DFT results

CuMgPdO₄ (Imma)
functional: DFT-r2SCAN
mean atomic volume: 11.0 Å³ per atom

PbFeGe3O7(OH)2·H2O (P21/m)
functional: r²SCAN+U
mean atomic volume: 10.6 Å³ per atom

Y3MnGa3 (C2/m)
functional: DFT-r2SCAN
mean atomic volume: 22.5 Å³ per atom

K₂MgSi₃O₈ (P1)
functional: DFT-r2SCAN
mean atomic volume: 14.5 Å³ per atom